Calculations on PdNi<sub>6</sub>AuIn<sub>4</sub> in Pmm2 (+1.6% biaxial strain in the (001) plane) with DFT-PBE yield a density of states within about 0.4 eV of the Fermi level of 0.774 states/eV per atom, an energy relative to the unstrained cell of 4.644 meV/atom and a mean in-plane stress, positive in tension of 2.570 GPa.